compound, symmetry, case, theory, remark, result
hexagonal La2O3, P-3m1, "Cr on La's site, net spin 2 μB at charge +1 and 3 μB at charge 0", DD-r2SCAN, -, mass-weighted lattice relaxation ΔQ between the +1 and 0 charge states 2.84 amu^½ Å; largest shift in atomic position between the relaxed +1 and 0 charge states 0.24 Å
diamond-cubic germanium, Fd-3m, "N_Ge-O_i, total magnetic moment 0 μB for q = +1 and 1 μB for q = 0", r²SCAN, depends on the cell's size, mass-weighted lattice relaxation ΔQ between the +1 and 0 charge states 5.53 amu^½ Å; largest shift in atomic position between the relaxed +1 and 0 charge states 0.52 Å
As vacancy near the heterointerface of Al0.25Ga0.75As grown pseudomorphically on GaAs(001), -, "6.4 Å into the GaAs from interface 1, site bonded to 4 Ga", HSE06, one site in one model; one charge is only metastable; this method missed its lab check, "1D configuration coordinate offset ΔQ, charge states +3/+1 14.6 amu^½ Å"
interface-adjacent H interstitial at the coherent In0.5Ga0.5As/InP(001) heterointerface, -, "8.9 Å into In0.5Ga0.5As from interface 1, bonded to 1 As in charge state +1 and to 1 Ga in charge state -1", HSE06, one site in one model; one charge is only metastable; this method missed its lab check; includes rebonding, "1D configuration coordinate offset ΔQ, charge states +1/-1 11.8 amu^½ Å"
zinc-blende gallium monoarsenide, F-43m, "Ta_Ga center, total magnetic moment 1 μB for q = +1 and 2 μB for q = 0", HSE06, -, mass-weighted lattice relaxation ΔQ between the +1 and 0 charge states 1.29 amu^½ Å; largest shift in atomic position between the relaxed +1 and 0 charge states 0.04 Å
wurtzite zinc monoxide, -, "Cu_Zn-V_O, total magnetic moment 1 μB for q = +2 and 0 μB for q = +1", DD-r2SCAN, -, mass-weighted lattice relaxation ΔQ between the +2 and +1 charge states 2.45 amu^½ Å; largest shift in atomic position between the relaxed +2 and +1 charge states 0.22 Å
monoclinic HfO2, P21/c, "Sr on Hf's site next to a vacancy of O, on the O site with 3 Hf neighbours at a mean 2.08 Å, net spin 1 μB at charge -1 and 0 μB at charge -2", HSE06, -, mass-weighted lattice relaxation ΔQ between the -1 and -2 charge states 2.96 amu^½ Å; largest shift in atomic position between the relaxed -1 and -2 charge states 0.16 Å
alpha-quartz SiO2, P3221, "C on Si's site next to a vacancy of O, net spin 0 μB at charge +2 and 1 μB at charge +1, in a metastable form at charge +1", HSE06, one charge is never the lowest (negative U); an unsure charge correction, mass-weighted lattice relaxation ΔQ between the +2 and +1 charge states 2.61 amu^½ Å; largest shift in atomic position between the relaxed +2 and +1 charge states 0.38 Å
w-aluminium nitride, -, "P_Al center, total magnetic moment 0 μB for q = +2 and 1 μB for q = +1", DD-r2SCAN, one charge is never the lowest (negative U), mass-weighted lattice relaxation ΔQ between the +2 and +1 charge states 1.94 amu^½ Å; largest shift in atomic position between the relaxed +2 and +1 charge states 0.25 Å
4H-carborundum, P63mc, "P_Si-V_C, on the hexagonal site of Si and the quasi-cubic site of C, magnetic moment 0 μB at charge +3 and 1 μB at charge +2, metastable configuration at charge +2", HSE06, the pair isn't bound at some charges, mass-weighted lattice relaxation ΔQ between the +3 and +2 charge states 1.89 amu^½ Å; largest shift in atomic position between the relaxed +3 and +2 charge states 0.21 Å
bixbyite yttrium sesquioxide, -, "Zr_Y center, at the Y site with 6 O neighbors (average distance 2.28 Å), spin moment 0 μB in the +1 charge state and 1 μB in the 0 charge state, with the +1 charge state in a metastable structure", DD-r2SCAN, -, mass-weighted lattice relaxation ΔQ between the +1 and 0 charge states 2.28 amu^½ Å; largest shift in atomic position between the relaxed +1 and 0 charge states 0.15 Å
HfZrO4, Pc, "C on O's site, on the O site with 2 Hf + 2 Zr neighbours at a mean 2.19 Å, net spin 0 μB at charge +4 and 1 μB at charge +3, in a metastable form at charge +4", HSE06, it has rearranged away from the named sites, mass-weighted lattice relaxation ΔQ between the +4 and +3 charge states 3.09 amu^½ Å; largest shift in atomic position between the relaxed +4 and +3 charge states 0.20 Å
CuAu-I ordered InGaAs2, P-4m2, "Pd on Ga's site, net spin 1 μB at charge 0 and 0 μB at charge -1", HSE06, -, mass-weighted lattice relaxation ΔQ between the 0 and -1 charge states 4.12 amu^½ Å; largest shift in atomic position between the relaxed 0 and -1 charge states 0.25 Å
H_i near the a-Y2O3/a-SiO2 interface, -, "amorphous SiO2 layer, 3.9 Å away from interface 1, bonded to 1 oxygen when the charge is +1 and to 1 silicon when it is -1", HSE06, one site in one model; a metastable level; its depth differs with its charge; this method missed its lab check; includes rebonding, "1D configuration coordinate offset ΔQ, charge states 0/-1 10.3 amu^½ Å"
InGaZnO4, P2/m, "Hf on In's site next to interstitial F, with its cations ordered, on the In site with 6 O neighbours at a mean 2.19 Å, net spin 0 μB at charge +2 and 1 μB at charge +1", HSE06, the same atoms are lower as another defect, mass-weighted lattice relaxation ΔQ between the +2 and +1 charge states 4.48 amu^½ Å; largest shift in atomic position between the relaxed +2 and +1 charge states 0.45 Å
diamond (carbon), -, "Se_C center, total magnetic moment 0 μB for q = +2 and 1 μB for q = +1", HSE06, -, mass-weighted lattice relaxation ΔQ between the +2 and +1 charge states 1.56 amu^½ Å; largest shift in atomic position between the relaxed +2 and +1 charge states 0.15 Å
ZnTe, F-43m, "Sb on Zn's site, net spin 0 μB at charge +1 and 1 μB at charge 0", DD-r2SCAN, -, mass-weighted lattice relaxation ΔQ between the +1 and 0 charge states 11.05 amu^½ Å; largest shift in atomic position between the relaxed +1 and 0 charge states 0.84 Å
β-gallium sesquioxide, -, "Ca_Ga center, at the Ga site with 6 O neighbors (average distance 2.00 Å), spin moment 1 μB in the 0 charge state and 0 μB in the -1 charge state", r²SCAN, -, mass-weighted lattice relaxation ΔQ between the 0 and -1 charge states 0.75 amu^½ Å; largest shift in atomic position between the relaxed 0 and -1 charge states 0.03 Å
α-Al2O3, R-3c, "As on O's site, net spin 0 μB at charge +1 and 1 μB at charge 0", HSE06, -, mass-weighted lattice relaxation ΔQ between the +1 and 0 charge states 6.72 amu^½ Å; largest shift in atomic position between the relaxed +1 and 0 charge states 0.69 Å
an O vacancy near the interface of amorphous HfO2 on monolayer WS2, -, "1.6 Å into the amorphous HfO2 from interface 2, at a site bonded to 3 Hf", HSE06+D3(BJ), one site in one model; one charge is only metastable; the defect moves or rebonds away from this site; not converged with the cell's size; a lower structure may be missing; this method missed its lab check; includes rebonding, "1D configuration coordinate offset ΔQ, charge states +2/0 14.8 amu^½ Å"
zinc-blende aluminium arsenide, -, "Al_As center, total magnetic moment 2 μB for q = 0 and 1 μB for q = -1", HISS, -, mass-weighted lattice relaxation ΔQ between the 0 and -1 charge states 2.04 amu^½ Å; largest shift in atomic position between the relaxed 0 and -1 charge states 0.14 Å
diamond cubic elemental silicon, -, "Zn_Si-F_i, total magnetic moment 1 μB for q = 0 and 0 μB for q = -1", HISS, -, mass-weighted lattice relaxation ΔQ between the 0 and -1 charge states 2.03 amu^½ Å; largest shift in atomic position between the relaxed 0 and -1 charge states 0.25 Å
β-trisilicon tetranitride, -, "C_Si-V_N, at the N site with 3 Si neighbors (average distance 1.73 Å), spin moment 0 μB in the +1 charge state and 1 μB in the 0 charge state", r²SCAN, -, mass-weighted lattice relaxation ΔQ between the +1 and 0 charge states 1.11 amu^½ Å; largest shift in atomic position between the relaxed +1 and 0 charge states 0.23 Å
hafnon (hafnium(IV) silicate), -, "N_O center, total magnetic moment 0 μB for q = +1 and 1 μB for q = 0", HSE06, one charge is never the lowest (negative U); the same atoms are lower as another defect; the spin is unsure, mass-weighted lattice relaxation ΔQ between the +1 and 0 charge states 5.94 amu^½ Å; largest shift in atomic position between the relaxed +1 and 0 charge states 0.89 Å
interstitial O near the interfaces of the Hf0.5Zr0.5O2/SiO2 stack on Si(001), -, "0.3 Å into the amorphous Hf0.5Zr0.5O2 from interface 2, the first interface of SiO2 with Hf0.5Zr0.5O2, bonded to 1 Hf + 1 O + 1 Zr at charge 0, bonded to 1 Si + 1 Zr at charge -2", HSE06, one site in one model; one charge is only metastable; the defect moves or rebonds away from this site; this method missed its lab check; includes rebonding, "1D configuration coordinate offset ΔQ, charge states 0/-2 7.8 amu^½ Å"
C on Si's site near the interface of nitrided SiO2 on the polar faces of 4H-SiC, -, "1.1 Å into the 4H-SiC from interface 2, the C face, (000-1), of 4H-SiC against nitrided SiO2, at a site bonded to 2 C + 2 N", HSE06, one site in one model; one charge is only metastable; its depth differs with its charge; this method missed its lab check; includes rebonding, "1D configuration coordinate offset ΔQ, charge states -2/-4 5.1 amu^½ Å"
rutile titanium(IV) oxide, -, "Pd_Ti center, total magnetic moment 2 μB for q = +2 and 1 μB for q = +1", HSE06, the same atoms are lower as another defect; depends on the cell's size, mass-weighted lattice relaxation ΔQ between the +2 and +1 charge states 4.04 amu^½ Å; largest shift in atomic position between the relaxed +2 and +1 charge states 0.20 Å
m-zirconium(IV) oxide, -, "Pd_Zr center, total magnetic moment 1 μB for q = +1 and 0 μB for q = 0", HSE06, the same atoms are lower as another defect, mass-weighted lattice relaxation ΔQ between the +1 and 0 charge states 2.58 amu^½ Å; largest shift in atomic position between the relaxed +1 and 0 charge states 0.17 Å
V_Ga near the interface of SiO2 on polar GaN surfaces, -, "GaN side of interface 1, the Ga-face (0001) of GaN facing SiO2, 6.0 Å in, 4 N neighbours", HSE06, one site in one model; the defect moves or rebonds away from this site; not converged with the cell's size; an unsure charge correction; this method missed its lab check; includes rebonding, "1D configuration coordinate offset ΔQ, charge states +3/0 12.3 amu^½ Å"
interstitial H near the interfaces of the HfO2/SiO2 stack on Si(110), -, "1.2 Å into the Si from interface 1, the upper (110) face of Si against SiO2, bonded to 1 O at charge +1, bonded to 1 Si at charge -1", HSE06, one site in one model; a metastable level; its depth differs with its charge; this method missed its lab check; includes rebonding, "1D configuration coordinate offset ΔQ, charge states 0/-1 9.6 amu^½ Å"
cubic BN, -, "Zn on B's site, net spin 1 μB at charge 0 and 0 μB at charge -1", HSE06, -, mass-weighted lattice relaxation ΔQ between the 0 and -1 charge states 0.49 amu^½ Å; largest shift in atomic position between the relaxed 0 and -1 charge states 0.04 Å
rutile SnO2, P42/mnm, "Ca on Sn's site, net spin 2 μB at charge 0 and 1 μB at charge -1", r²SCAN, the spin is unsure, mass-weighted lattice relaxation ΔQ between the 0 and -1 charge states 0.89 amu^½ Å; largest shift in atomic position between the relaxed 0 and -1 charge states 0.03 Å